DFT results

Q: What does HSE06+D3 give for CO2 in P42/mnm (at 4 GPa)?
A: The bulk modulus B is 29 GPa.
Experiment gives CO2 (Pa-3) at ambient pressure a bulk modulus of 6.35 GPa (150 K, adiabatic).

Q: What does PET-OMat-S (machine-learned potential) give for CoNiSn in F-43m (remark: not the ground state)?
A: The bulk modulus B is 118 GPa.